Simulation summary

When CuBi2F8 [C2/m] is calculated with SevenNet-l3i5 (machine-learned potential), the minimum optical phonon frequency ω_min at the Γ point (imaginary modes negative) is 62.19 1/cm.
When CdTi4SnC2 [P-6m2] is calculated with PET-OMat-S (machine-learned potential), the minimum optical phonon frequency ω_min at the Γ point (imaginary modes negative) is 60.16 1/cm.
We ran PBEsol+D3(BJ) on tetragonal Be₂AuGaSe₄ [I4̄2m] and found that its minimum optical phonon frequency ω_min at the Γ point (imaginary modes negative) is 41.92 1/cm.
When Ti2Sn2PtS10 [P-3m1] is calculated with rVV10, the minimum optical phonon frequency ω_min at the Γ point (imaginary modes negative) is 14.39 1/cm.